Calculated properties

rev-vdW-DF2 run on BiI₂Mg (space group R3̄m) finished: mean atomic volume = 36.2 Å³ per atom
GGA-PBEsol run on AuInTi₆ (space group Pm3̄) finished: mean atomic volume = 16.6 Å³ per atom
r²SCAN run on FO₂RbSe (space group Pc) finished: mean atomic volume = 18.4 Å³ per atom
r²SCAN run on P₂SiW₃ (space group Amm2) finished: mean atomic volume = 14.6 Å³ per atom